DFT results

r2SCAN predicts that Ag3F12Na4Pb in Im-3 has a net spin moment of 0.15 μB per atom.